Re on Sb's site in stibnite Sb2S3 (Pnma) (on the 4c site with 6 S neighbours at a mean 2.84 Å) was studied in r2SCAN+rVV10 (remark: this charge state isn't settled), where its d_min(Re–S), q = +1 equals 2.25 Å, its off-center distance of the Re dopant, charge state +1 equals 0.49 Å, its d_min(Re–S), q = 0 equals 2.42 Å, its off-center distance of the Re dopant, charge state 0 equals 0.11 Å, its d_min(Re–S), q = -1 equals 2.39 Å and its off-center distance of the Re dopant, charge state -1 equals 0.12 Å.